Computed values

Crystal; System; Theory; Remark; Result
α-cristobalite SiO2(101) with 4.9 F per nm²; ligand transfer F* + SiCl4 → Cl* + SiFCl3, which hands Cl to a top Si atom (originally bonded to 3 O and 1 F), 1.63 nm² cell; r2SCAN+rVV10; -; "r(Cl-Si) at the TS, bond formed 2.22 Å; r(Si-F) at the TS, bond formed 1.81 Å; silicon-chlorine distance in the transition-state geometry, for the bond that breaks 2.32 Å; fluorine-silicon distance in the transition-state geometry, for the bond that breaks 1.93 Å; minimum possible magnitude of the TS imaginary frequency 107 cm⁻¹"
InGaZnO4 (amorphous); "In atom (bonded to 6 O; 3.76 Å from the defect) at interstitial H (charge +1; as a hydroxyl; nearest metals Ga at 2.4 Å, Ga at 2.5 Å, Zn at 2.7 Å, Ga at 3.0 Å and Ga at 3.1 Å)"; HSE06 on r2SCAN geometries; "such values missed their lab check, which had only other elements; a learned potential made the glass"; indium-115 quadrupolar coupling C_Q 295 MHz